Calculated properties

ordinary In–O bond in the vicinity of the interface of amorphous Al₂O₃ on amorphous InGaZn₄O₇, 2.0 Å into the amorphous InGaZn4O7 from interface 2, total charge 0, reaction: In-O + H2 → In-H + H-O
functional: HSE06 + transition-state theory with a kT/h prefactor
remark: one path at one site in one model; not checked against measurements
log10 of the ZPE-corrected forward rate constant in s⁻¹ at 125 °C: 4.7
log10 of the ZPE-corrected forward rate constant in s⁻¹ at 400 °C: 8.3
log10(k_rev/s⁻¹) with zero-point energy correction at 125 °C: 6.2
log10(k_rev/s⁻¹) with zero-point energy correction at 400 °C: 9.2

Al dangling bond (backed by three N) near the interface of Si₃N₄ on the polar faces of Al₀.₂₅Ga₀.₇₅N, 0.7 Å into the Al0.25Ga0.75N from interface 1, the metal face, (0001), of Al0.25Ga0.75N against Si3N4, total charge +1, reaction: Al-H + H on an anion → bare Al + H2
functional: HSE06 + transition-state theory with a kT/h prefactor
remark: one path at one site in one model; not checked against measurements
log10 of the ZPE-corrected forward rate constant in s⁻¹ at 125 °C: 0.6
log10 of the ZPE-corrected forward rate constant in s⁻¹ at 400 °C: 5.9
log10(k_rev/s⁻¹) with zero-point energy correction at 125 °C: 10.9
log10(k_rev/s⁻¹) with zero-point energy correction at 400 °C: 11.9

a Si dangling bond (backed by three C) near the interface of nitrided SiO2 on the polar faces of 4H-SiC, 0.7 Å into the 4H-SiC from interface 1, the Si face, (0001), of 4H-SiC against nitrided SiO2, total charge 0, reaction: Si-H + H′2 → Si-H′ + HH′
functional: r²SCAN+rVV10 + transition-state theory with a kT/h prefactor
remark: one path at one site in one model; the same calculation in HSE06 missed its lab check
log10 of the ZPE-corrected forward rate constant in s⁻¹ at 125 °C: -17.5
log10 of the ZPE-corrected forward rate constant in s⁻¹ at 400 °C: -4.8
log10(k_rev/s⁻¹) with zero-point energy correction at 125 °C: -17.5
log10(k_rev/s⁻¹) with zero-point energy correction at 400 °C: -4.8

silicon dangling bond with three oxygen back bonds near the interface between SiO₂ and Si(001) (model 2), 2.6 Å into the amorphous SiO2 from interface 1, total charge 0, reaction: Si-H + H′2 → Si-H′ + HH′
functional: r²SCAN+rVV10 + transition-state theory with a kT/h prefactor
remark: one path at one site in one model; the same calculation in HSE06 missed its lab check
log10 of the ZPE-corrected forward rate constant in s⁻¹ at 125 °C: -22.5
log10 of the ZPE-corrected forward rate constant in s⁻¹ at 400 °C: -7.8
log10(k_rev/s⁻¹) with zero-point energy correction at 125 °C: -21.9
log10(k_rev/s⁻¹) with zero-point energy correction at 400 °C: -7.5

vacant O site near the boundary between non-crystalline SiO₂ and non-crystalline InGaZnO₄, 1.3 Å into the amorphous InGaZnO4 from interface 1, total charge 0, reaction: the O vacancy + H2 → 2 H on its cations
functional: r²SCAN+rVV10 + transition-state theory with a kT/h prefactor
remark: one path at one site in one model; not checked against measurements
log10 of the ZPE-corrected forward rate constant in s⁻¹ at 125 °C: 5.5
log10 of the ZPE-corrected forward rate constant in s⁻¹ at 400 °C: 8.8
log10(k_rev/s⁻¹) with zero-point energy correction at 125 °C: 2.8
log10(k_rev/s⁻¹) with zero-point energy correction at 400 °C: 7.2

twofold-coordinated O with a dangling bond (bonded to two Hf) near the a-HfO₂/monolayer-WS₂ interface, 1.1 Å into the amorphous HfO2 from interface 2, total charge 0, reaction: O-H + H′2 → O-H′ + HH′
functional: r²SCAN+rVV10 + transition-state theory with a kT/h prefactor
remark: one path at one site in one model; not checked against measurements
log10 of the ZPE-corrected forward rate constant in s⁻¹ at 125 °C: -20.7
log10 of the ZPE-corrected forward rate constant in s⁻¹ at 400 °C: -6.8
log10(k_rev/s⁻¹) with zero-point energy correction at 125 °C: -20.7
log10(k_rev/s⁻¹) with zero-point energy correction at 400 °C: -6.8

a Ga dangling bond (backed by three As) near the interface of HfO2 on GaAs(110), 1.0 Å into the GaAs from interface 2, the lower (110) face of GaAs against HfO2, total charge 0, reaction: Ga• + H2 → Ga-H + H
functional: LC-ωPBE + transition-state theory with a kT/h prefactor
remark: one path at one site in one model; the released atom ends up bonded, not free; not checked against measurements
log10 of the ZPE-corrected forward rate constant in s⁻¹ at 125 °C: 3.7
log10 of the ZPE-corrected forward rate constant in s⁻¹ at 400 °C: 7.7
log10(k_rev/s⁻¹) with zero-point energy correction at 125 °C: -1.1
log10(k_rev/s⁻¹) with zero-point energy correction at 400 °C: 4.9

Ge2Si≡Si• center near the interface of HfO₂/SiO₂ with Si₀.₇₅Ge₀.₂₅(001) coherently strained to Si, 0.6 Å into the Si0.75Ge0.25 from interface 4, the lower (001) face of Si0.75Ge0.25 against SiO2, total charge 0, reaction: Si• + H2 → Si-H + H
functional: LC-ωPBE + transition-state theory with a kT/h prefactor
remark: one path at one site in one model; the released atom ends up bonded, not free; an end point may not be fully relaxed; more than one step, with one saddle converged; the same calculation in HSE06 missed its lab check
log10 of the ZPE-corrected forward rate constant in s⁻¹ at 125 °C: 1.8
log10 of the ZPE-corrected forward rate constant in s⁻¹ at 400 °C: 6.6